Formula, Case, Method, Remark, Result
"slab model of the tetragonal HfO2 (101) surface (P42/nmc, free-standing, 5 cation layers)", "indexed on a 3.6 × 3.6 × 5.2 Å cell, with 4 H2O taken up on each face per 45 Å² cell", LDA on r²SCAN+rVV10 geometries, not checked against measurements; it may have no barrier to the lower form; only metastable, formation energy relative to monoclinic P21/c bulk and gas-phase H2O at 0 K -101.7 meV per cation
"cerium-doped ZrO2, monoclinic P21/c polymorph, 6.25% cation-site doping", "clamped to the polar phase's (111) plane at +3% biaxial strain, in its own lowest orientation, one quasi-random Zr30Ce2O64 cell", DFT-PBEsol, not checked against measurements, "smallest of the three pseudocubic lattice parameters 5.012 angstrom; pseudocubic lattice parameter bpc, with apc ≤ bpc ≤ cpc 5.168 angstrom; longest cell edge in the pseudocubic setting 5.376 angstrom"
pristine hexagonal La2O3(0001), "reaction La* + WF6(g) → [1 W in La's place, with 3 F adsorbed]* + LaF3(g) at a top La atom (originally bonded to 6 O), 1.20 nm² cell", HSE06-D3(BJ)//r²SCAN+rVV10, not checked against measurements, ΔE of the conversion reaction -3.83 eV
bare tungsten(110), "reaction [C4H10O3P]H* + Hf(NEtMe)4 → [C4H10O3P]Hf(NEtMe)3* + HNEtMe (Hf(NEtMe)4 = tetrakis(ethylmethylamido)hafnium) at a full inhibitor layer of butylphosphonic acid (bound by BuPO3H2 → PC4H10O3* + ½ H2; 5.4 per nm²), less one molecule per cell,, 1.48 nm² cell, gas at 10 Pa", transition-state theory on r²SCAN+rVV10, not checked against measurements; a higher saddle may lie on the way; an unconfirmed saddle; the reference layer relaxed to a lower form; with estimated vibrations, "Ea(from adsorbed state, 250 °C) in the Arrhenius rate law 0.84 eV; log10 of the prefactor of the reaction from the adsorbed state in s⁻¹ at 250 °C 9.4; common logarithm of the forward reaction rate coefficient (per second, from the adsorbed state) at 250 °C 1.3; log10 of the reactive sticking probability at 250 °C -13.4"
the reaction SiHI* → SiH* + I* on Mo/Si-terminated tetragonal MoSi2(110), -, RPBE//rev-vdW-DF2, the saddle is mainly another motion than the bond's breaking, "ETS − EIS, with the adsorbed reactant as initial state 0.12 eV"
gas-phase reaction Al(CH3)2Cp → Al(CH3)Cp + CH3, -, a collision-limit estimate on r²SCAN-D4//PBE0-D3(BJ) with Lindemann falloff, not checked against measurements, "common logarithm of an upper bound to k in s⁻¹ at 300 °C, N2 bath gas at 100 Pa -8.9"
the reaction SiN* → N* + Si* on Al-terminated Al3Ti(110), -, optB88-vdW//rev-vdW-DF2, the same calculation in rev-vdW-DF2 missed its lab check, "ETS − EIS, with the adsorbed reactant as initial state 0.52 eV"
interstitial O in amorphous In-Ga-Zn-O with an In:Ga:Zn atomic ratio of 2:1:3, "at a site where it rests at charge 0 as a peroxide ion, with O bonded to In at 2.16 Å, In at 2.25 Å, In at 2.29 Å, and O bonded to Zn at 2.07 Å, Zn at 2.10 Å", HISS, "a learned potential made the glass; not checked against measurements, and a related check on crystals missed; a single hole may be bound too weakly; one site in one model; includes a lasting rearrangement of the glass; a lower form of another sort isn't counted", effective electron correlation energy (U) -0.95 eV